DFT results

Calculations on PrB4 (space group P4/mbm) with r2SCAN (remark: metallic, and in good metals electrons carry most of the heat) yield a Pugh ratio (K/G) of 1.11, a P-wave velocity VP of 8.38 km/s, a transverse speed of sound of 5.36 km/s, an average sound velocity of 5.89 km/s, a TD of 789 K and a theoretical minimum κL of 2.2 W/m-K.
With r2SCAN+rVV10, we obtain for C6H4N3Cl (space group P-1, triclinic) a band gap pressure coefficient of -40.3 meV/GPa, a theoretical band-gap deformation potential dE_g/d ln V of 0.59 eV, a theoretical V(∂Eg^dir/∂V) of 0.50 eV and a bulk modulus of elasticity of 14.7 GPa.
Calculations on Ti2PdPt (space group P4/mmm, tetragonal) with r2SCAN yield a magnitude of the Ti spin magnetic moment with spin-orbit coupling of 0.61 μB.
With r2SCAN+U+rVV10, we obtain for RbKCo2Br8 (space group P1, triclinic) a hole effective mass at 12° from the c axis of 5.9 m0, a hole eff. mass (11° from a) of 13 m0 and an effective mass of holes at 5° to the ac-plane normal of 27 m0.
Calculations on CaAgIn3 (space group I4mm, tetragonal) with r2SCAN yield an absorptive part of the interband relative permittivity at 0.5 eV of 18, an absorptive part of the interband relative permittivity at 0.75 eV of 22, an absorptive part of the interband relative permittivity at 1 eV of 22, an absorptive part of the interband relative permittivity at 1.25 eV of 29, an absorptive part of the interband relative permittivity at 1.5 eV of 29 and an absorptive part of the interband relative permittivity at 2 eV of 25.
With r2SCAN+rVV10, we obtain for Sr8As2N3 (space group C2/m, monoclinic) an average Sr Bader charge of 1.33 e, an average As Bader charge of -2.13 e and an average N Bader charge of -2.03 e.
With r2SCAN, we obtain for Ba2SrIn2 (space group P4/mbm, tetragonal) a Fermi-level DOS projected onto Ba 5d orbitals (per eV per Ba atom) of 0.76, a Fermi-level DOS projected onto Sr 4d orbitals (per eV per Sr atom) of 0.51, a Fermi-level DOS projected onto In 5s orbitals (per eV per In atom) of 0.011 and a Fermi-level DOS projected onto In 5p orbitals (per eV per In atom) of 0.96.
With r2SCAN, we obtain for Mg4CuAg2 (space group R-3m, rhombohedral) a C_abs/V of a small sphere in water (400–700 nm) of 16 μm²/μm³ and a C_abs/V of a small sphere in water (700–1350 nm) of 2.2 μm²/μm³.
Calculations on Ti2VZn2 (space group C2/m, monoclinic) with r2SCAN yield a shortest Zn–Zn distance of 2.57 Å, a minimum V–Zn interatomic distance of 2.60 Å and a minimum Ti–V interatomic distance of 2.64 Å.
With r2SCAN+U, we obtain for VOF2 (space group C2, monoclinic) an electron band mass of 1.90 m0.
Calculations on Sr2YCu2CrO8 (space group P4/mmm, tetragonal) with r2SCAN yield a mean atomic spin moment of copper including its induced spin density of 0.61 μB and a mean atomic spin moment of chromium including its induced spin density of 0.95 μB.
With HSE06, we obtain for Pr5O4(TeO3)2Br3 (space group C2/m) (remark: 4f levels left out) a theoretical direct band gap of 4.71 eV, a theoretical SOC-corrected band gap of 4.67 eV and a theoretical direct band gap with SOC of 4.67 eV.
With r2SCAN, we obtain for Y6Mg23Zn (space group Fm-3m, cubic) an average Y Bader charge of 1.36 e, an average Mg Bader charge of -0.26 e and an average Zn Bader charge of -2.23 e.
With r2SCAN, we obtain for Sn-119 Mossbauer data on Mo4SnGeC2 (space group P-6m2, hexagonal) a Sn isomer shift relative to CaSnO3 or SnO2 of 1.94 mm/s, a Sn Mössbauer ΔEQ of 2.26 mm/s, a zz component of the Sn electric-field-gradient tensor in its principal axis system of -27.3 ×10²¹ V/m² and an EFG asymmetry (Sn) of 0.00.
With r2SCAN, we obtain for MgAg12In3 (space group P4/mmm) a position of the reflectivity dip of 440 nm and a reflectance at the dip of 62 %.
With r2SCAN, we obtain for Ca3La2Ru2 (space group C2/m, monoclinic) a D(EF) of 0.65 per eV per atom.